First-principles data

r2SCAN+rVV10//rev-vdW-DF2 run on splitting of chemisorbed Ru(C₂H₅) into a ruthenium adatom and adsorbed C₂H₅ on Ru(10-15) (remark: this method puts whole depositions too far uphill) finished: reaction energy relative to isolated adsorbed species, without coadsorbate interactions = 0.13 eV
r2SCAN+rVV10//rev-vdW-DF2 run on BH₂OH* → BHOH* + H* on Mo(111) (remark: not checked against measurements) finished: reaction energy relative to isolated adsorbed species, without coadsorbate interactions = -0.29 eV